Computed values

- Co monomer on Mo(211): transition-state theory on r2SCAN+rVV10 (remark: this method missed its lab check on barriers; functionals disagree on its spin; the slab's magnetism may be an artefact; the prefactor is assumed, and may be tenfold off) rate constant k_ex(25 °C) per path for exchange with a surface atom 2.7e-15 s⁻¹, rate constant k_ex(100 °C) per path for exchange with a surface atom 6.8e-10 s⁻¹, rate constant k_ex(250 °C) per path for exchange with a surface atom 0.0010 s⁻¹, rate constant k_ex(400 °C) per path for exchange with a surface atom 2.7 s⁻¹
- isolated Al(ads) on biaxially strained Cu(110) (ε = −1.5%, compressive): transition-state theory on r2SCAN+rVV10 (remark: not checked against measurements; the prefactor is assumed, and may be tenfold off) rate constant k_ex(25 °C) per path for exchange with a surface atom 8e+08 s⁻¹, rate constant k_ex(100 °C) per path for exchange with a surface atom 4.3e+09 s⁻¹, rate constant k_ex(250 °C) per path for exchange with a surface atom 3e+10 s⁻¹, rate constant k_ex(400 °C) per path for exchange with a surface atom 8.8e+10 s⁻¹